First-principles data

[r2SCAN meta-GGA] Mg₂Ir₆B [Fm3̄m]: electrons per atom (filled shells, Ir 5d) = 8.1, band centre from the Fermi level (filled shells, Ir 5d) = -3.00 eV, electrons per atom (filled shells, B 2p) = 2.7, band centre from the Fermi level (filled shells, B 2p) = -5.48 eV
[r2SCAN meta-GGA] YNi₂Ge₂ [I4/mmm]: electrons per atom (filled shells, Y 4d) = 2.1, band centre from the Fermi level (filled shells, Y 4d) = -2.77 eV, electrons per atom (filled shells, Ni 3d) = 8.9, band centre from the Fermi level (filled shells, Ni 3d) = -2.08 eV, electrons per atom (filled shells, Ge 4s) = 1.4, band centre from the Fermi level (filled shells, Ge 4s) = -9.41 eV
[r2SCAN meta-GGA] CeIrIn5 [P4/mmm]: electrons per atom (filled shells, Ce 5d) = 2.6, band centre from the Fermi level (filled shells, Ce 5d) = -2.48 eV, electrons per atom (filled shells, Ce 4f) = 1.1, band centre from the Fermi level (filled shells, Ce 4f) = -0.53 eV, electrons per atom (filled shells, Ir 5d) = 8.1, band centre from the Fermi level (filled shells, Ir 5d) = -2.62 eV
[r2SCAN+rVV10] Sn₃TeS₈ [R3̄m]: electrons per atom (filled shells, S 3p) = 4.5, band centre from the valence band top (filled shells, S 3p) = -2.78 eV
[r2SCAN meta-GGA] Rh3In2Sn [P-3m1]: electrons per atom (filled shells, Rh 4d) = 8.5, band centre from the Fermi level (filled shells, Rh 4d) = -2.72 eV, electrons per atom (filled shells, In 5s) = 1.0, band centre from the Fermi level (filled shells, In 5s) = -7.19 eV, electrons per atom (filled shells, In 5p) = 2.0, band centre from the Fermi level (filled shells, In 5p) = -4.47 eV
[r2SCAN meta-GGA] Y3In2Ga3O12 [Ia-3d]: electrons per atom (filled shells, Y 4d) = 1.1, band centre from the valence band top (filled shells, Y 4d) = -2.53 eV, electrons per atom (filled shells, In 5s) = 0.5, band centre from the valence band top (filled shells, In 5s) = -4.65 eV, electrons per atom (filled shells, In 5p) = 0.7, band centre from the valence band top (filled shells, In 5p) = -2.89 eV
[r2SCAN meta-GGA] PtAu₂Sn₂Bi₂ [C2/m]: electrons per atom (filled shells, Sn 5p) = 2.5, band centre from the Fermi level (filled shells, Sn 5p) = -3.62 eV, electrons per atom (filled shells, Bi 6s) = 1.9, band centre from the Fermi level (filled shells, Bi 6s) = -10.98 eV, electrons per atom (filled shells, Bi 6p) = 3.1, band centre from the Fermi level (filled shells, Bi 6p) = -2.95 eV
[r2SCAN+U] CuInF₅ [C2/c]: electrons per atom (filled shells, Cu 3d) = 9.1, band centre from the valence band top (filled shells, Cu 3d) = -2.65 eV, electrons per atom (filled shells, In 5s) = 0.4, band centre from the valence band top (filled shells, In 5s) = -5.40 eV, electrons per atom (filled shells, In 5p) = 0.5, band centre from the valence band top (filled shells, In 5p) = -3.54 eV
[r2SCAN meta-GGA] MnNi₁₄Ga [Amm2]: electrons per atom (filled shells, Mn 3d) = 5.7, band centre from the Fermi level (filled shells, Mn 3d) = -2.89 eV, electrons per atom (filled shells, Ni 3d) = 8.8, band centre from the Fermi level (filled shells, Ni 3d) = -2.27 eV, electrons per atom (filled shells, Ga 4s) = 1.3, band centre from the Fermi level (filled shells, Ga 4s) = -8.01 eV
[r2SCAN meta-GGA] Mg₃PdGa₃Si₂ [P6̄2m]: electrons per atom (filled shells, Pd 4d) = 9.3, band centre from the Fermi level (filled shells, Pd 4d) = -3.95 eV, electrons per atom (filled shells, Ga 4s) = 1.2, band centre from the Fermi level (filled shells, Ga 4s) = -6.83 eV, electrons per atom (filled shells, Ga 4p) = 2.5, band centre from the Fermi level (filled shells, Ga 4p) = -3.98 eV
[r2SCAN meta-GGA] Pd2SnGe [Pmn21]: electrons per atom (filled shells, Ge 4s) = 1.5, band centre from the Fermi level (filled shells, Ge 4s) = -8.83 eV, electrons per atom (filled shells, Ge 4p) = 2.6, band centre from the Fermi level (filled shells, Ge 4p) = -3.82 eV
[r2SCAN meta-GGA] Y2Ta4Al3N3 [C2/c]: electrons per atom (filled shells, Y 4d) = 2.1, band centre from the Fermi level (filled shells, Y 4d) = -2.75 eV, electrons per atom (filled shells, Ta 5d) = 3.7, band centre from the Fermi level (filled shells, Ta 5d) = -3.23 eV, electrons per atom (filled shells, Al 3p) = 2.4, band centre from the Fermi level (filled shells, Al 3p) = -3.26 eV